First-principles data

Crystal  Symmetry  Case  Functional  Remark  Result
hafnium zirconium oxide HfZrO<sub>4</sub>  Pc, #7  gold substituting for hafnium, net spin 0 μB at charge +1 and 1 μB at charge 0  HISS + one-dimensional multiphonon theory with HSE06 coupling  the host also self-traps holes; near or past the s-wave limit, so it only shows fast capture; such values missed their lab check badly, and real capture can be far faster  direct multiphonon capture cross-section at 300 K (hole capture at charge 0) 4.3e-14 cm²
α-quartz SiO<sub>2</sub>  P3<sub>2</sub>21, #154  interstitial boron atom, net spin 1 μB at charge 0 and 0 μB at charge -1, in a metastable form at charge -1  r2SCAN + one-dimensional multiphonon theory with HSE06 coupling  one charge is never the lowest (negative U); a lower electronic state was found; one vibration describes it poorly; such values missed their lab check badly, and real capture can be far faster  direct multiphonon capture cross-section at 300 K (electron capture at charge 0) 1.2e-18 cm²
m-HfO<sub>2</sub>  -  indium-fluorine pair (In<sub>Hf</sub>–F<sub>O</sub>), on the O site with 3 Hf neighbours at a mean 2.08 Å, net spin 1 μB at charge -1 and 0 μB at charge -2  HISS + one-dimensional multiphonon theory with HSE06 coupling  one charge is never the lowest (negative U); it has rearranged away from the named sites; one vibration describes it poorly; from an extrapolated curve; such values missed their lab check badly, and real capture can be far faster  direct multiphonon capture cross-section at 300 K (electron capture at charge -1) 1.4e-20 cm²
4H-SiC  -  hydrogen-chlorine pair (H<sub>i</sub>–Cl<sub>C</sub>), on the hexagonal site of C, net spin 1 μB at charge +1 and 0 μB at charge 0, in a metastable form at charge +1  HSE06 + one-dimensional multiphonon theory  near or past the s-wave limit, so it only shows fast capture; depends on where the coupling is taken; such values missed their lab check badly, and real capture can be far faster  direct multiphonon capture cross-section at 300 K (electron capture at charge +1) 1.5e-13 cm²; direct multiphonon capture cross-section at 150 K (electron capture at charge +1) 2.6e-13 cm²; direct multiphonon capture cross-section at 450 K (electron capture at charge +1) 1.2e-13 cm²; direct multiphonon capture coefficient at 300 K (electron capture at charge +1) 2.9e-06 cm³/s; activation energy of the capture cross-section near 300 K (electron capture at charge +1) -0.02 eV
tetragonal SrTiO<sub>3</sub>  I4/mcm, #140  cobalt substituting for titanium, net spin 4 μB at charge -1 and 3 μB at charge -2  HISS + one-dimensional multiphonon theory with HSE06 coupling  depends on the cell's size; may include a distortion of the host itself; from an extrapolated curve; other routes probably dominate; such values missed their lab check badly, and real capture can be far faster  direct multiphonon capture cross-section at 300 K (hole capture at charge -2) 2e-16 cm²
hexagonal La<sub>2</sub>O<sub>3</sub>  P-3m1, #164  chromium substituting for lanthanum, net spin 2 μB at charge +1 and 3 μB at charge 0  DD-r2SCAN + one-dimensional multiphonon theory with HSE06 coupling  from an extrapolated curve; other routes probably dominate; such values missed their lab check badly, and real capture can be far faster  direct multiphonon capture cross-section at 300 K (electron capture at charge +1) 5.2e-17 cm²
bixbyite In2O3  Ia-3  N on O's site next to interstitial H, net spin 1 μB at charge +3 and 0 μB at charge +2, in a metastable form at charge +3  DD-r2SCAN + one-dimensional multiphonon theory with HSE06 coupling  it has rearranged away from the named sites; one charge is never the lowest (negative U); the pair isn't bound at some charges; one vibration describes it poorly; other routes probably dominate; depends on where the coupling is taken; such values missed their lab check badly, and real capture can be far faster  direct multiphonon capture cross-section at 300 K (electron capture at charge +3) 1.1e-17 cm²
m-ZrO<sub>2</sub>  -  palladium substituting for zirconium, net spin 0 μB at charge -2 and 1 μB at charge -3  HSE06 + one-dimensional multiphonon theory  other routes probably dominate; such values missed their lab check badly, and real capture can be far faster  direct multiphonon capture cross-section at 300 K (electron capture at charge -2) 4e-21 cm²; direct multiphonon capture cross-section at 150 K (electron capture at charge -2) 3.6e-22 cm²; direct multiphonon capture cross-section at 450 K (electron capture at charge -2) 1.1e-20 cm²; direct multiphonon capture coefficient at 300 K (electron capture at charge -2) 2.7e-14 cm³/s; activation energy of the capture cross-section near 300 K (electron capture at charge -2) 0.07 eV